First-principles data

tetragonal Ti8CoNi9Sn8 [#111]; r²SCAN; magnetic moment 0.00 μB/atom
triclinic La2NiInO6 [#2]; r2SCAN+U; cell volume per atom 12.8 Å³ per atom
rhombohedral CsGeBr3 [R3m]; r2SCAN+rVV10; cell volume per atom 34.8 Å³ per atom
cubic CsTlF3 [#225]; HSE06; computed minimum direct band gap 3.91 eV
layered perovskite Rb2NiF4; r2SCAN+rVV10; magnetic moment 0.00 μB/atom
cubic ThOsO4F4 [#216]; r2SCAN+rVV10; ΔH_f -2.41 eV/atom
cubic MgTl3 [#221]; r²SCAN; computed band gap 0.00 eV
hexagonal Ni3Fe2TeO9 [#185]; r²SCAN; magnetic moment 0.27 μB/atom
YRu2B2 [Fddd]; r²SCAN; cell volume per atom 14.3 Å³ per atom
triclinic LiMgNiTeO6 [#1], double counting: following, kelvin: 600; PBEsol+DMFT at 600 K, paramagnetic; paramagnetic DFT+DMFT gap 0.3 eV; largest long-time local moment (z component, paramagnetic DMFT) 1.0 μB; largest equal-time local moment along one axis in DMFT 1.34 μB
trigonal Ca2CrSbO6 [#163], double counting: following, kelvin: 600; PBEsol+DMFT at 600 K; share of the density of states projected onto magnetic ions at the poorer gap edge in dynamical mean-field theory (0 if there is no gap or a wide band sets it) 60 %; average long-lived magnetic moment of the Cr atoms from DMFT 2.9 μB
monoclinic Cu3ZnO4 [#7]; r²SCAN; maximum local magnetic moment 0.64 μB; net magnetization 0.14 T; energy advantage of parallel spin alignment over the best alternative arrangement -64.4 meV per magnetic atom
antifluorite Li2S; r2SCANh; magnetic moment 0.00 μB/atom
cubic Cs2FeAuF6 [#225]; r2SCAN+U; ΔH_f -2.39 eV/atom
monoclinic Fr7Ni2Cl11 [#12]; r2SCAN+U; cell volume per atom 37.1 Å³ per atom
trigonal NaZnAlAs2 [#156]; r²SCAN; ΔH_f -0.58 eV/atom
orthorhombic AlVMoO7 [#62]; r²SCAN; mean binding energy of lithium in the interstices 2.54 eV/atom; ΔV/V_0 on Li insertion -0.7 %; average lithium insertion voltage 2.54 V; number of Li atoms inserted per formula unit 0.5; energy of the Li-filled structure relative to competing phases 35 meV per atom
rhombohedral Ce3Np2O10 [#166]; r²SCAN; cell volume per atom 13.3 Å³ per atom
cubic Pb2ZnWO6 [#225]; HSE06; computed band gap 3.74 eV
tetragonal FeThN2 [#129]; the learned potential PET-OMATPES, at its own relaxed structure and not DFT's; mean atomic volume of the MLFF-optimized structure 16.25 Å³ per atom; MLFF-predicted E_form after MLFF relaxation -0.972 eV/atom; MLIP energy above competing phases (MLIP-relaxed structures) 160 meV per atom
wurtzite MgSe; r2SCANh; computed band gap 3.89 eV; vs experiment: MgSe (zincblende, F-43m): band gap 4.0 eV
monoclinic La2CuNiO6 [#14]; r²SCAN; mass per unit volume 7.26 g/cm^3; energy relative to the most stable decomposition products 1 meV per atom; cohesive energy E_c 5.72 eV/atom; DOS at the Fermi level 0.10 per eV per atom
Ca2HfO4 [P21/c], gap: HSE06, wavelength: 589, thickness: 500; r2SCAN+rVV10 with independent particles and HSE06's gap; ε_∞ (IPA) 3.55
rhombohedral ordered Ba1.5Sr0.5ZnWO6 [#160]; r²SCAN; mass per unit volume 7.49 g/cm^3; energy relative to the most stable decomposition products 6 meV per atom; cohesive energy E_c 5.74 eV/atom